Calculated properties

[r²SCAN] Se-substituted In2O3 (Ia-3, 3.12% of In atoms replaced, dopant density 9.5×10²⁰ cm⁻³), uncharged dopants in a regular array, each next to 6 oxygen atoms, r2SCAN lattice as before doping, point symmetry 1 at the dopant, SOC ignored (remark: not checked against measurements; another form is close in energy, and other methods may prefer it): VBM shift upon doping, with host-core alignment = -0.026 eV, VBM spectral weight = 86 %, Se contribution to the valence band maximum = 0.1 %, doping-induced conduction band edge shift (aligned at the host cores) = 0.181 eV, retained spectral weight at the conduction band minimum (CBM) = 79 %, CBM weight on Se = 3.5 %
[LAK on r2SCAN geometries] F-43m ZnTe with [Ga_Zn] = 1.1×10²¹ cm⁻³ (6.25% of Zn sites), periodically repeated neutral impurity, at the pure host's r2SCAN+rVV10 lattice constants, SOC not included (remark: not checked against measurements; its carriers are neither clearly free nor bound): VBM shift upon doping, with host-core alignment = -0.019 eV, VBM spectral weight = 99 %, Ga contribution to the valence band maximum = 0.6 %, VB edge exchange splitting (minority spin minus majority spin) = 0.023 eV
[TASK on r2SCAN geometries] GaAs (F-43m) with F on 6.25% of the As sites (1.4×10²¹ cm⁻³), periodic neutral dopants on C2v sites, pristine r2SCAN cell, no SOC (remark: not checked against measurements; the host is distorted throughout the cell): VBM shift upon doping, with host-core alignment = -0.172 eV, VBM spectral weight = 76 %, F contribution to the valence band maximum = 0.6 %, doping-induced conduction band edge shift (aligned at the host cores) = 0.138 eV, retained spectral weight at the conduction band minimum (CBM) = 61 %, CBM weight on F = 0.2 %
[TASK on r2SCAN geometries] rutile GeO2 (P42/mnm) with Si on 4.17% of the Ge sites (1.5×10²¹ cm⁻³), periodic array of neutral dopants, at the undoped r2SCAN lattice, no spin-orbit coupling (remark: not checked against measurements): VBM shift upon doping, with host-core alignment = 0.029 eV, VBM spectral weight = 99 %, Si contribution to the valence band maximum = 0.0 %, doping-induced conduction band edge shift (aligned at the host cores) = 0.032 eV, retained spectral weight at the conduction band minimum (CBM) = 99 %, CBM weight on Si = 1.0 %
[LAK on r2SCAN geometries] bulk BAs (F-43m) in which Zn substitutes for 3.12% of the B (N_Zn = 1.1×10²¹ cm⁻³), regularly spaced neutral dopants, constrained to the pristine r2SCAN cell, no SO coupling (remark: not checked against measurements): VBM shift upon doping, with host-core alignment = 0.270 eV, VBM spectral weight = 83 %, Zn contribution to the valence band maximum = 6.3 %, doping-induced conduction band edge shift (aligned at the host cores) = 0.073 eV, retained spectral weight at the conduction band minimum (CBM) = 97 %, CBM weight on Zn = 1.3 %
[r²SCAN] Mo-substituted rutile GeO2 (P42/mnm) ([Mo] = 2.2×10²¹ cm⁻³, 6.25% of Ge sites), neutral dopants in a periodic supercell, undoped r2SCAN lattice parameters, without SOC (remark: not checked against measurements): VBM shift upon doping, with host-core alignment = -0.032 eV, VBM spectral weight = 99 %, Mo contribution to the valence band maximum = 0.2 %, VB edge exchange splitting (minority spin minus majority spin) = 0.016 eV, doping-induced conduction band edge shift (aligned at the host cores) = 0.279 eV, retained spectral weight at the conduction band minimum (CBM) = 91 %
[r²SCAN] InSb (F-43m) at a substitutional Be doping level of 2.3×10²⁰ cm⁻³ (In-site dopant fraction x = 1.56%), periodically repeated neutral impurity, at the pure host's r2SCAN+rVV10 lattice constants, SOC not included (remark: not checked against measurements): VBM shift upon doping, with host-core alignment = 0.015 eV, VBM spectral weight = 99 %, Be contribution to the valence band maximum = 0.2 %, doping-induced conduction band edge shift (aligned at the host cores) = 0.030 eV, retained spectral weight at the conduction band minimum (CBM) = 100 %, CBM weight on Be = 0.4 %
[r²SCAN] β-Ga2O3 (space group C2/m) doped with 1.6×10²¹ cm⁻³ Lu (4.17% substitution on the Ga sublattice), neutral dopants periodically arranged on Cs sites with 6-fold oxygen coordination, undoped lattice constants from r2SCAN, SOC omitted (remark: not checked against measurements): VBM shift upon doping, with host-core alignment = -0.021 eV, VBM spectral weight = 97 %, Lu contribution to the valence band maximum = 0.2 %, doping-induced conduction band edge shift (aligned at the host cores) = 0.134 eV, retained spectral weight at the conduction band minimum (CBM) = 96 %, CBM weight on Lu = 1.1 %